Calculated properties

## H-covered GaN(0001) surface, neutral Y atom on Ga's site, H on three top atoms in four, 1.05 nm² cell
HSE06-D3(BJ)//r2SCAN+rVV10 results
remark: r2SCAN+rVV10 missed its lab check; includes a rearrangement of the surface
segregation energy to a covered site of the outermost atomic layer from the fifth (negative values favor segregation): 0.32 eV
E_seg from atomic layer 5 to a 3-fold surface-layer site (negative if favourable): -1.30 eV
energy change on moving the solute from the fifth to the third atomic layer (negative if favourable): 0.07 eV